Calculated properties

formula; symmetry; system; theory; remark; result
Hf1 O4 Zr1; No. 7; germanium substituting for hafnium (GeHf), spin magnetic moments of 1 and 0 μB in charge states +1 and 0, respectively; HISS; "the carrier changes its orbital on the way; the host also self-traps holes; from an extrapolated curve; such barriers missed their lab check, and real ones can be far lower"; classical hole-capture energy barrier from the crossing of the configuration-coordinate curves, initial charge 0 0.03 eV
α-Al2O3; R-3c; Mo on Al's site, net spin 3 μB at charge 0 and 2 μB at charge -1; HISS; "a lower electronic state was found; from an extrapolated curve; such barriers missed their lab check, and real ones can be far lower"; classical e⁻ capture barrier (CCD curve crossing, q_initial = 0) 0.18 eV
zinc-blende GaSb; F-43m; vacancy of Ga, net spin 1 μB at charge -2 and 0 μB at charge -3; DFT (r2SCAN); "depends on the cell's size; such barriers missed their lab check, and real ones can be far lower"; "classical e⁻ capture barrier (CCD curve crossing, q_initial = -2) 0.00 eV; Marcus-theory energy barrier to electron capture, initial charge -2 0.00 eV; Marcus-theory energy barrier to hole capture, initial charge -3 0.61 eV"
diamond cubic Si; Fd-3m; C on Si's site next to interstitial N, net spin 0 μB at charge +1 and 1 μB at charge 0; hybrid DFT (HSE06); "the carrier changes its orbital on the way; such barriers missed their lab check, and real ones can be far lower"; "classical hole-capture energy barrier from the crossing of the configuration-coordinate curves, initial charge 0 0.07 eV; Marcus-theory energy barrier to hole capture, initial charge 0 0.07 eV"